Ba3PdCu (space group P21/m) | DFT (r2SCAN) | electrons per atom (filled shells, Ba 5p): 6.0 | band centre from the Fermi level (filled shells, Ba 5p): -14.37 eV | electrons per atom (filled shells, Pd 4d): 9.7 | band centre from the Fermi level (filled shells, Pd 4d): -2.74 eV | electrons per atom (filled shells, Cu 3d): 9.9 | band centre from the Fermi level (filled shells, Cu 3d): -2.86 eV
Zr₃MnCo₇Ir (space group R3m) | DFT (r2SCAN) | states at the Fermi level per eV per atom of its element (Zr 4d): 0.63 | states at the Fermi level per eV per atom of its element (Mn 3d): 0.23 | states at the Fermi level per eV per atom of its element (Co 3d): 0.84 | states at the Fermi level per eV per atom of its element (Ir 5d): 0.38
CaPd2Zn2 (space group I4/mmm) | DFT (r2SCAN) | colour CIELAB (L*): 85 | colour CIELAB (a*): 0.00 | colour CIELAB (b*): 10 | colour CIELAB (C*): 10
CuGa₂ (space group Fm3̄m) | DFT (r2SCAN) | shear modulus: 36.3 GPa | Young's modulus: 96.3 GPa | Poisson ratio: 0.33 | density: 7.09 g/cm³ | hydrostatic bulk modulus: 92.2 GPa | universal anisotropy index: 0.65
Rb₈Sb₂Se (space group Immm) | r2SCAN+rVV10 | electron density of states mass: 0.20 m_e | effective density of conduction states at 300 K: 2.3e+18 per cm³ | distance to the next conduction band: 1.05 eV | hole mass: 2.6 m_e | hole density of states mass: 3.1 m_e | effective density of valence states at 300 K: 1.4e+20 per cm³
C₄H₄N₆O₇ (space group P1̄) | r2SCAN+rVV10 | mean Bader basin volume (C): 6.8 Å³ | mean Bader basin volume (H): 5.8 Å³ | mean Bader basin volume (O): 15.6 Å³ | mean Bader basin volume (N): 10.0 Å³
Ba₂FeNbO₆ (barium iron niobate) (space group P6₃/mmc) | r2SCAN+U | electron mass (in the ab plane): 1.6 m_e | electron mass (along c): 2.4 m_e
LiCoPO₄ (lithium cobalt phosphate) (space group C2/c) | r2SCAN+U | quadrupole coupling size (Co): 84.8 MHz | highest NQR line (Co): 16.2 MHz | field gradient Vzz (P): -1.16 ×10²¹ V/m² | field gradient's asymmetry (P): 0.94
Mn3FePt12 (space group P4/mmm) | DFT (r2SCAN) | volume: 14.9 Å³ per atom
ZrTaNb₄ (space group C2/m) | DFT (r2SCAN) | nearest neighbours (Nb–Nb): 2.74 Å | nearest neighbours (Ta–Nb): 2.90 Å | nearest neighbours (Zr–Nb): 2.97 Å
Cu₁₄GaSi (space group Amm2) | DFT (r2SCAN) | electrons per atom (filled shells, Si 3p): 3.3 | band centre from the Fermi level (filled shells, Si 3p): -4.80 eV
Gd₅Lu₃O₁₂ (space group I2₁2₁2₁) | DFT (r2SCAN) | electrons per atom (filled shells, Lu 4f): 14 | band centre from the valence band top (filled shells, Lu 4f): -1.68 eV | electrons per atom (filled shells, O 2p): 4.9 | band centre from the valence band top (filled shells, O 2p): -1.78 eV
Na2NiHfO4 (space group P2/m) | r2SCAN+U | electron density of states mass: 9.4 m_e | effective density of conduction states at 300 K: 7.2e+20 per cm³ | distance to the next conduction band of its spin: 0.01 eV | hole mass: 2.4 m_e | hole density of states mass: 6.9 m_e | effective density of valence states at 300 K: 4.5e+20 per cm³
K2BaCe3O8 (space group R3m) | DFT (r2SCAN) | energy above hull: 88 meV/atom | cohesive energy: 5.81 eV/atom | density: 4.66 g/cm³
BaPbP₂O₇ (space group Pnma) | r2SCAN shifted to the HSE06 gap | onset of direct absorption at 1 per μm: 6.36 eV | theoretical onset above band gap: 0.34 eV | onset of direct absorption at 10 per μm: 6.51 eV | direct absorption at 589 nm: 0.00 per μm | efficiency of an ideal solar cell 0.5 μm thick by direct absorption: 0.0 %
C₇H₃Cl₂NO₄ (space group P1̄) | r2SCAN+rVV10 | electron mass (at 5° from b): 1.7 m_e | electron mass (at 10° from c): 15 m_e | electron mass (at 9° from the normal to the bc plane): 18 m_e
Y5NiIr4 (space group P4/mmm) | DFT (r2SCAN) | width of hyperbolic range: 0.00 eV | mean interband ε2 from 800 to 2500 nm: 45
Sr₂MnRh₂ (space group Immm) | DFT (r2SCAN) | nearest neighbours (Mn–Rh): 2.56 Å | nearest neighbours (Sr–Rh): 3.15 Å
CH₄Co₂O₇P₂ (space group C2/c) | hybrid DFT (HSE06) | theoretical least direct gap: 4.45 eV
Ti₂Ge₃Si (space group Pmma) | DFT (r2SCAN) | elastic constant (C11): 272 GPa | elastic constant (C12): 84.7 GPa | elastic constant (C13): 66.7 GPa | elastic constant (C22): 242 GPa | elastic constant (C23): 60.9 GPa | elastic constant (C33): 171 GPa
Ni₂Ge (dinickel germanide) (space group Pmmn) | DFT (r2SCAN) | elastic constant (C11): 168 GPa | elastic constant (C12): 144 GPa | elastic constant (C13): 166 GPa | elastic constant (C22): 324 GPa | elastic constant (C23): 140 GPa | elastic constant (C33): 331 GPa
MgCo₂Si (space group P4/mmm) | DFT (r2SCAN) | interband ε2 (0.5 eV): 15 | interband ε2 (0.75 eV): 21 | interband ε2 (1 eV): 26 | interband ε2 (1.25 eV): 29 | interband ε2 (1.5 eV): 26 | interband ε2 (2 eV): 22
ScV₂Pt₉ (space group P4/mmm) | DFT (r2SCAN) | magnetisation: 0.16 T | spin polarisation at Fermi level: 52 %
Zr₂CoIrSb₂ (space group Pm) | DFT (r2SCAN) | elastic constant (C44): 83.9 GPa | elastic constant (C55): 83.8 GPa | elastic constant (C66): 77.4 GPa | elastic constant (C15): 5.8 GPa | elastic constant (C25): -3.8 GPa | elastic constant (C35): 0.8 GPa